First-principles data

## amorphous InGaZnO4 of low density (5.53 g/cm³), H atom (of a hydroxyl; nearest O at 0.974 and 1.80 Å; its O has Zn at 1.99 Å (which has 4 O), Zn at 2.05 Å (4 O), In at 2.50 Å (4 O)) at interstitial H (charge -1; as a hydroxyl; nearest metals Zn at 2.5 Å, Zn at 2.5 Å, In at 2.6 Å, Ga at 2.7 Å and Ga at 2.9 Å)
HSE06 on r2SCAN geometries results
remark: such values missed their lab check, which had only other elements; a learned potential made the glass; metals trap two of the electrons, and in HSE06 such forms are almost never as stable as charge +1
quadrupole coupling C_Q of ²H: 0.264 MHz
field-gradient asymmetry η: 0.04